According to r²SCAN+rVV10 on rescaled rev-vdW-DF2 geometries, a layer of atomic H on the ferromagnetic Ni(111) surface (10.5 hydrogen atoms per square nanometer) (remark: the same calculation in rev-vdW-DF2 missed its lab check on pure metals) has a mean adsorption energy per H atom (H taken from gaseous ½ H2, negative if exothermic) of -0.61 eV.